{"compound": "Sc2Ta5VRu8", "space_group": "I4/mmm", "method": "hybrid DFT (HSE06)", "density of states N(E) averaged over approximately EF ± 0.4 eV [states/eV per atom]": 0.251, "spin polarization P close to the Fermi level [%]": 6.94, "largest local magnetic moment (spin contribution) [μB]": 2.224}
{"compound": "Y-Co-Cu compound Y₄CoCu₃", "space_group": "Pmm2", "method": "HSEsol", "density of states N(E) averaged over approximately EF ± 0.4 eV [states/eV per atom]": 0.592}
{"compound": "Ir-Co-Ni compound IrCo₆Ni₅", "space_group": "Cmmm", "system": "neutral V_{Co} defect (next to 4 Co, 1 Ir and 7 Ni), 36-atom simulation cell", "method": "DFT (r2SCAN)", "density of states N(E) averaged over approximately EF ± 0.4 eV [states/eV per atom]": 0.881, "spin polarization P close to the Fermi level [%]": -63.92, "M_tot per cell [μB]": 45.98, "largest local magnetic moment (spin contribution) [μB]": 2.075}
{"compound": "Sc-Pd compound Sc₃Pd₂", "space_group": "R-3", "system": "Hf_{Sc} defect (10-fold site), substitution level 1/18", "method": "r2SCAN-L", "density of states N(E) averaged over approximately EF ± 0.4 eV [states/eV per atom]": 1.089}
{"compound": "2H-tantalum disulfide", "space_group": "P6₃/mmc", "system": "Zr_{Ta} defect, substitution level 1/8", "method": "r2SCAN+D3(BJ)", "remark": "doubtful: the cells may differ in a second way, such as a distortion that only some of them made, so their differences needn't come from the stated change", "density of states N(E) averaged over approximately EF ± 0.4 eV [states/eV per atom]": 0.525}
{"compound": "zirconium nickel germanide ZrNiGe", "space_group": "Pnma", "method": "DFT (r2SCAN)", "density of states N(E) averaged over approximately EF ± 0.4 eV [states/eV per atom]": 0.428}
{"compound": "Sc-Ir-Rh-Sn compound Sc₆IrRh₃Sn₂", "space_group": "I4mm", "method": "DFT (r2SCAN)", "density of states N(E) averaged over approximately EF ± 0.4 eV [states/eV per atom]": 0.459, "mixing energy relative to Sc₃Ir₂Sn and Sc₃Rh₂Sn in the P4/mmm structure [meV/atom]": -2.892}
{"compound": "C15 NbCr₂", "system": "Hf_{Cr} defect, 6.25% Hf substitution", "method": "DFT (r2SCAN)", "density of states N(E) averaged over approximately EF ± 0.4 eV [states/eV per atom]": 0.894}
{"compound": "FeSi-type PtAl", "method": "DFT (PBEsol)", "density of states N(E) averaged over approximately EF ± 0.4 eV [states/eV per atom]": 0.233}
{"compound": "titanium tantalum molybdenum sulfide Ti₂TaMoS₈", "space_group": "Imm2", "system": "neutral V_{S} defect (site 1 of 4), 24-atom simulation cell", "method": "GFN1-xTB (tight binding)", "remark": "doubtful: it relaxed to a cell whose proportions differ from the given one's by over 8%", "density of states N(E) averaged over approximately EF ± 0.4 eV [states/eV per atom]": 0.567}
{"compound": "tungsten molybdenum carbide W₄MoC₅", "space_group": "P-6m2", "system": "O_{C} defect (site 1 of 3), 20% O substitution", "method": "rSCAN", "density of states N(E) averaged over approximately EF ± 0.4 eV [states/eV per atom]": 0.170}
{"compound": "titanium tantalum niobium carbide Ti₂TaNbC₃", "space_group": "R3m", "system": "neutral Nbᵢ defect, 28-atom simulation cell", "method": "hybrid DFT (HSE06)", "remark": "doubtful: the cell, or its vacuum, may be too small for this result", "density of states N(E) averaged over approximately EF ± 0.4 eV [states/eV per atom]": 0.304}
{"compound": "Mn-Co-Ni compound Mn₂Co₂Ni₅", "space_group": "C2/m", "method": "TM", "density of states N(E) averaged over approximately EF ± 0.4 eV [states/eV per atom]": 1.031, "spin polarization P close to the Fermi level [%]": -39.11, "largest local magnetic moment (spin contribution) [μB]": 3.332}
{"compound": "W-Ru-Ir-Pt compound W₂Ru₄IrPt", "space_group": "Amm2", "method": "DFT (PBEsol)", "density of states N(E) averaged over approximately EF ± 0.4 eV [states/eV per atom]": 0.568, "modulus of rigidity (Hill average) [GPa]": 208.1, "E_VRH [GPa]": 520.9, "highest Γ-point phonon frequency of the simulation cell [cm-1]": 249.8, "mixing energy relative to WRu₂Ir and WRu₂Pt in the Cmcm structure [meV/atom]": -2.885, "polycrystalline Poisson's ratio ν (Hill average)": 0.252}
{"compound": "IrIn2BiO8", "space_group": "Cmmm", "method": "DFT (PBEsol)", "remark": "not the ground state; doubtful: the moment doesn't fit the electron count, so bands are partly filled on this k-mesh", "density of states N(E) averaged over approximately EF ± 0.4 eV [states/eV per atom]": 0.283, "spin polarization P close to the Fermi level [%]": 11.66, "largest local magnetic moment (spin contribution) [μB]": 0.657}
{"compound": "Fe-Co compound Fe₃Co₄", "space_group": "I4/mmm", "method": "DFT (PBEsol)", "density of states N(E) averaged over approximately EF ± 0.4 eV [states/eV per atom]": 0.811, "spin polarization P close to the Fermi level [%]": -57.41, "largest local magnetic moment (spin contribution) [μB]": 2.736}
{"compound": "HfAu5Zn4", "space_group": "P4/mmm", "system": "Hg substituting for Zn (site 1 of 2), 1 in 16", "method": "DFT (PBEsol)", "density of states N(E) averaged over approximately EF ± 0.4 eV [states/eV per atom]": 0.385}
{"compound": "cubic Laves phase PuPt₂", "system": "neutral V_{Pu} defect, 24-atom simulation cell", "method": "DFT (r2SCAN)", "density of states N(E) averaged over approximately EF ± 0.4 eV [states/eV per atom]": 1.316, "spin polarization P close to the Fermi level [%]": 58.27, "M_tot per cell [μB]": 36.45, "largest local magnetic moment (spin contribution) [μB]": 5.195}
{"compound": "Cr-Ni-Cu compound CrNi₁₄Cu", "space_group": "P4/mmm", "system": "neutral V_{Ni} defect (site 5 of 5), 32-atom simulation cell", "method": "DFT (r2SCAN)", "density of states N(E) averaged over approximately EF ± 0.4 eV [states/eV per atom]": 1.167, "spin polarization P close to the Fermi level [%]": -46.64, "M_tot per cell [μB]": 23.68, "largest local magnetic moment (spin contribution) [μB]": 2.834}
{"compound": "BaSrNiPtPb₆", "space_group": "Amm2", "method": "SCAN", "density of states N(E) averaged over approximately EF ± 0.4 eV [states/eV per atom]": 0.416}
{"compound": "HgZn₂S₂Te", "space_group": "Imm2", "system": "In_{Hg} defect, substitution level 1/5", "method": "DFT (PBEsol)", "density of states N(E) averaged over approximately EF ± 0.4 eV [states/eV per atom]": 0.106}
{"compound": "copper tin antimonide Cu₄SnSb", "space_group": "F-43m", "system": "Mg_{Sn} defect, substitution level 1/4", "method": "WC", "density of states N(E) averaged over approximately EF ± 0.4 eV [states/eV per atom]": 0.318}
{"compound": "cobalt nickel arsenide CoNiAs", "space_group": "Pnma", "method": "hybrid DFT (HSE06)", "density of states N(E) averaged over approximately EF ± 0.4 eV [states/eV per atom]": 0.272}
{"compound": "Hf-Nb-Pd compound Hf₂NbPd₉", "space_group": "P4/mmm", "system": "Zr_{Hf} defect, substitution level 1/4", "method": "DFT (r2SCAN)", "density of states N(E) averaged over approximately EF ± 0.4 eV [states/eV per atom]": 0.761}
{"compound": "C15 ScAl₂", "space_group": "Fd-3m", "system": "Hf_{Sc} defect, substitution level 1/8", "method": "DFT (PBEsol)", "density of states N(E) averaged over approximately EF ± 0.4 eV [states/eV per atom]": 0.527}
{"compound": "Mo2Ga2C", "space_group": "P63/mmc", "system": "Zn substituting for Mo, 1 in 16", "method": "HSEsol", "density of states N(E) averaged over approximately EF ± 0.4 eV [states/eV per atom]": 0.249}
{"compound": "TaMo7", "space_group": "P4/mmm", "system": "neutral Ta vacancy, 32-atom cell", "method": "DFT (r2SCAN)", "density of states N(E) averaged over approximately EF ± 0.4 eV [states/eV per atom]": 0.578}
{"compound": "Sc3IrO", "space_group": "Cmcm", "system": "S substituting for O, 1 in 6", "method": "DFT (r2SCAN)", "density of states N(E) averaged over approximately EF ± 0.4 eV [states/eV per atom]": 0.683}
{"compound": "Sr2Cu", "space_group": "I4/mcm", "method": "DFT (r2SCAN)", "density of states N(E) averaged over approximately EF ± 0.4 eV [states/eV per atom]": 0.776}
{"compound": "Sb3Te2Se2", "space_group": "C2/m", "system": "S substituting for Te, 8.33% S", "method": "DFT-LDA", "density of states N(E) averaged over approximately EF ± 0.4 eV [states/eV per atom]": 0.370}
{"compound": "Ti-Pt compound Ti₅Pt₃", "space_group": "Cmmm", "method": "r2SCAN+SOC", "density of states N(E) averaged over approximately EF ± 0.4 eV [states/eV per atom]": 1.143}
{"compound": "Ag-In compound Ag₃In", "space_group": "C2/m", "system": "Cd_{In} defect, substitution level 1/8", "method": "MS-B86bl", "density of states N(E) averaged over approximately EF ± 0.4 eV [states/eV per atom]": 0.301}